First-principles data

When a neutral missing tin atom (site 5 of 5) in Sn7ZnO8 (Amm2, no. 38) (32-atom supercell, referenced to the pure elements) is calculated with LDA (remark: doubtful: it includes the strain energy of another functional's geometry), the formation energy is 2.99 eV.

When neutral oxygen in an interstitial position in YCuF6 (R-3, no. 148) (32-atom supercell, referenced to the pure elements) is calculated with SevenNet-l3i5 (machine-learned potential), the formation energy is 2.03 eV.